DFT results

| formula | system | method | remark | result |
|---|---|---|---|---|
| Si(100)-(2×1), with one Cl on each dimer atom | etch step (*Si)2(*SiCl)SiCl → the surface without it + SiCl2(g) (SiCl2 leaving, with its neighbour's Cl; biaxially strained by -2%), 1.14 nm² cell | rev-vdW-DF2//r²SCAN+rVV10 | r2SCAN+rVV10 missed its lab check on barriers; for the first to leave a perfect terrace; the product is barely a minimum | reverse activation barrier with respect to the adsorbed final state 0.01 eV |
| otherwise Cl-covered Ge(001)-2×1 | reaction Si3H8(g) → Si2H5* + SiH3* (dissociative adsorption) at the two atoms of one dimer (bare Ge and bare Ge), 2.56 nm² cell | HSE06-D3(BJ)//r²SCAN+rVV10 | r2SCAN+rVV10 missed its lab check on barriers; one fragment hasn't reached its own site; other bonds change too | energy barrier of the reverse step 0.15 eV |
| α-cristobalite SiO<sub>2</sub>(101) with 4.9 Q3 silanols (single Si-OH) per nm² | reaction O-Hf(C5H5)(NMe2)2* + NH3 → O-Hf(C5H5)(NH2)(NMe2)* + HNMe2 (co-reactant's ligand exchange; following O-H* + HfCp(NMe2)3 → O-Hf(C5H5)(NMe2)2* + HNMe2; the grafted Hf is bonded to one O of the surface), 1.63 nm² cell | rev-vdW-DF2//r²SCAN+rVV10 | r2SCAN+rVV10 missed its lab check on barriers; a higher saddle may lie on the way; a lower path may exist; other bonds change too | E<sub>b</sub>,rev referenced to the adsorbed products 0.80 eV |
| (100)-oriented Si<sub>0.5</sub>Ge<sub>0.5</sub> with a 2×1 surface whose dimer atoms each carry one Cl | etch step (*Ge)2SiCl2 + HCl(g) → (*Ge)SiCl3 + *GeH (HCl breaking the Si-Ge back bond; once the site has reacted with 1 HCl), at the Si that starts bonded to Cl at 2.05, Cl at 2.07, Ge at 2.40 and Ge at 2.41 Å, whose 2.41 Å bond breaks, 1.22 nm² cell | HSE06-D3(BJ)//r²SCAN+rVV10 | r2SCAN+rVV10 missed its lab check on barriers; includes the strain of a crowded layer; one random arrangement of the alloy; other bonds change too | E<sub>a</sub> (reverse) 0.91 eV |